1. non-crystalline In-Zn oxide of metal composition In:Zn = 1:3, O atom (bonded to 3 In; to 4 In without the defect; 2.80 Å from the defect) at an O vacancy (charge +2; the missing O was bonded to 4 In; nearest metals In at 2.2 Å, In at 2.5 Å, In at 2.6 Å, In at 2.6 Å and Zn at 2.9 Å): HSE06 on r²SCAN geometries (remark: such values missed their lab check; a learned potential made the glass) oxygen-17 quadrupolar coupling C_Q -3.66 MHz
2. zinc-blende Ge₀.₅Si₀.₅ (space group #216), tantalum-on-germanium substitution (Ta(Ge)): r²SCAN with HSE06 band edges zero-phonon transition energy for hole capture by the q = -1 defect 0.55 eV, lattice relaxation energy for hole capture by the -1 charge state 0.08 eV, luminescence band width at 300 K for capture of a hole by the defect with charge -1 0.15 eV
3. chlorinated (1̄11)-oriented slab of monoclinic HfO₂ with 9.2 × 10¹⁴ chlorine atoms per cm², reaction Hf(HCOO)2* + 2 Cl* → Hf vacancy + HfCl2(HCOO)2(g) at a top Hf atom (originally bonded to 4 O and 3 Cl), 1.31 nm² supercell: RPBE//r²SCAN+rVV10 (remark: not checked against measurements; includes the strain of a crowded layer; may include a rearrangement of the surface) energy to desorb the etch product 0.24 eV
4. the aqueous cleavage of the Y-O bond of Y(OH)2(H2O)-OSi(OH)3 (a cluster model of a silicate of Y) by H3PO4, 3 further explicit waters, etchant at 1 mol/L, a path on which the metal first binds the new group: r²SCAN-D4/SMD//B3LYP-D4 (remark: this method missed its lab check; in ωB97M-V/SMD it lies below a neighboring minimum, so is no barrier from that side; includes the metal's uptake of water; the metal may hold too few waters; forms with a further bridge, which can be much lower, were left out) G_rel of the 3rd TS (Y-O bond-breaking step, T = 25 °C, zero at isolated reactants) -108.9 kJ/mol
5. N_O in amorphous In-Zn oxide (In:Zn = 1:5), O site whose first shell was Zn (1.90, 1.91, 1.92 Å) and In (2.30 Å), electron chemical potential at the CBM, atomic chemical potentials set by ½N₂ and ½O₂: DD-PBE0 (remark: a learned potential made the glass; not checked against measurements, and a related check on crystals missed; a single hole may be bound too weakly; one site in one model; may include the glass's own relaxation) energy required to form the defect in charge state 0 4.89 eV
6. rhodium–cadmium neutral-atom pair in isolation, lowest electronic state found, classical scattering, repulsive part of the potential, vs. center-of-mass energy: scalar-relativistic MP2 (remark: not checked against measurements) diffusion cross-section Q⁽¹⁾ at E = 100 eV 5.16 Å², diffusion cross-section Q⁽¹⁾ at E = 300 eV 3.31 Å²
7. one Cl atom replacing one O atom in amorphous In-Ga-Zn oxide (In:Ga:Zn atomic ratio 1:3:6), O site originally coordinated by Ga (1.84 Å) and three Zn (1.99, 2.01 and 2.07 Å): HSE06 (remark: a learned potential made the glass; not checked against measurements; one site in one model) transition level (+1/−1) below Ec -0.63 eV
8. gas-phase Ge(OH)₃ fragmentation yielding Ge(OH)₂ and OH: PBE0-D3(BJ)//ωB97X-D3(BJ) (remark: not checked against measurements) bond dissociation energy at 0 K 2.08 eV
9. complexation reaction [Co(H₂O)₆]³⁺ + C₂H₈N₂ = [Co(C₂H₈N₂)(H₂O)₄]³⁺ + 2 H₂O in water, ligand, in any protonation state: ethylenediamine: LC-ωPBE-D3(BJ)/SMD//B3LYP-D4 with no outer waters (remark: the same calculation in ωB97M-V/SMD missed its lab check; the method's mean absolute error on like measurements is 8.8 log units) log10 of the stability constant at 25 °C 32.6
10. Al(111)/w-Al₀.₆₇Sc₀.₃₃N(0001)/Al(111) capacitor in short circuit, 8 cation planes thick, ordered alloy with zigzag chains of the rarer cation, fcc Al strained to fit the film, abrupt single-domain model, with 1/3 O added for each outermost cation at its top interface, polarized toward the top interface: PBEsol on r²SCAN+rVV10 geometries (remark: not checked against measurements; an electrode reconstructed; an electrode reconstructed in the reference capacitor; includes any change in the interface's reconstruction) relative formation energy ΔEf (stoichiometric interface as zero, O₂ reservoir at 0 K, uncorrected) -4.56 eV per O added
11. Al(C2H5)F2 adsorbed on Al-terminated γ-TiAl(110): rev-vdW-DF2 (remark: this method missed its lab check on binding energies) G_ads (harmonic), 10 Pa, 200 °C -0.59 eV, G_ads (harmonic), 10 Pa, 300 °C -0.31 eV, G_ads (harmonic), 10 Pa, 400 °C -0.04 eV
12. the gas-phase dissociative ionization e⁻ + Si2H6 → Si2H5⁺ + H + 2 e⁻: CCSD(T)//ωB97X-D3(BJ) (remark: not checked against measurements) 0 K thermochemical threshold energy 11.40 eV